First-principles data

Calculations on Cu2Ti5O11 (space group P-1) (no spin) with r2SCAN+U yield a ΔEf of -2.78 eV/atom.
Measurements on NbN (phase not stated) find a formation enthalpy of -1.22 eV/atom (298 K). With r²SCAN, we obtain for hexagonal niobium(III) nitride (space group P-62m, No. 189) a ΔEf of -1.34 eV/atom.
With r²SCAN, we obtain for rhombohedral PtCu2Be8Zn (space group R3m, No. 160) a ΔEf of -0.28 eV/atom.
With r²SCAN, we obtain for tetragonal Cs3ZnCl5 (space group I4/mcm, No. 140) a ΔEf of -2.05 eV/atom.
Calculations on orthorhombic Cu2BeSiTe4 (space group Pmn21, No. 31) with HSE yield a ΔEf of -0.27 eV/atom.
Calculations on trigonal RhTi3V4S14 (space group P3, No. 143) with r²SCAN yield a ΔEf of -1.24 eV/atom.
Calculations on tetragonal Ca4SnAs4 (space group P-421c, No. 114) with r²SCAN yield a ΔEf of -1.09 eV/atom.
Calculations on BaZn(PO4)F (space group P21/c) with r²SCAN yield a ΔEf of -2.80 eV/atom.
With r2SCAN+rVV10, we obtain for monoclinic Sc5Te8 (space group C2/m, No. 12) a ΔEf of -1.36 eV/atom.
When SiS2 (Ibam) is measured, the formation enthalpy is -250.6 kJ/mol (298 K). Calculations on monoclinic silicon(IV) sulfide (space group P21/c, No. 14) with r2SCAN+rVV10 yield a ΔEf of -0.75 eV/atom.
Calculations on B19 TiAu (space group Pmma) with r²SCAN yield a ΔEf of -0.48 eV/atom.
With r²SCAN, we obtain for monoclinic Cu16Ta9Nb6WO48 (space group C2, No. 5) a ΔEf of -2.18 eV/atom.
Calculations on monoclinic CsHfZrTi4GaSi9Te2 (space group Pm, No. 6) with r2SCAN+rVV10 yield a ΔEf of -0.69 eV/atom.
Calculations on hexagonal Ti6N5 (space group P63/mcm, No. 193) with r²SCAN yield a ΔEf of -1.68 eV/atom.
Calculations on Li6CdGe3Te2Se4S4 (space group C2) with r²SCAN yield a ΔEf of -0.90 eV/atom.
Calculations on orthorhombic Zn3MoN4 (space group Pmn21, No. 31) with r²SCAN yield a ΔEf of -0.36 eV/atom.
Calculations on monoclinic (COS)2(CO2)9 (space group Pc, No. 7) with r2SCAN+rVV10 yield a ΔEf of -1.22 eV/atom.
With rev-vdW-DF2, we obtain for monoclinic ZrSnSe3 (space group P21/m, No. 11) a ΔEf of -0.98 eV/atom.
With HSE06+D3, we obtain for rhombohedral CaIn2Se4 (space group R-3m, No. 166) a ΔEf of -1.07 eV/atom.
Calculations on monoclinic KNaMgSnSe4 (space group C2/c, No. 15) with r2SCAN+rVV10 yield a ΔEf of -1.08 eV/atom.
Calculations on hexagonal Ga2TeSe (space group P63mc, No. 186) with HSE06+D3 yield a ΔEf of -0.50 eV/atom.
With r²SCAN, we obtain for GaRhTeO6 (space group P42nm) a ΔEf of -1.34 eV/atom.
With r²SCAN, we obtain for trigonal SmZr2N3 (space group P-3m1, No. 164) a ΔEf of -1.89 eV/atom.
Calculations on triclinic Gd9BiO15 (space group P-1, No. 2) with r²SCAN yield a ΔEf of -3.43 eV/atom.
With r²SCAN, we obtain for triclinic Pd5RhTe4 (space group P1, No. 1) a ΔEf of -0.37 eV/atom.
With r²SCAN, we obtain for HfCu6Zn2Ga4 (space group Immm) a ΔEf of -0.22 eV/atom.
With r²SCAN, we obtain for trigonal Ti4Ge2N3 (space group P-3m1, No. 164) a ΔEf of -1.36 eV/atom.
With r2SCAN+rVV10, we obtain for monoclinic potassium trivanadate (space group Pc, No. 7) a ΔEf of -2.51 eV/atom.
With r2SCAN+U, we obtain for monoclinic FeAl8(AsO4)9 (space group C2, No. 5) a ΔEf of -2.19 eV/atom.
Calculations on cubic FeNiSn (space group F-43m, No. 216) with r²SCAN yield a ΔEf of 0.01 eV/atom.
With r²SCAN, we obtain for orthorhombic Zr2ZnSi2 (space group Pmmn, No. 59) a ΔEf of -0.63 eV/atom.
Calculations on Ta4Pd8C (space group Cmmm) with r²SCAN yield a ΔEf of -0.33 eV/atom.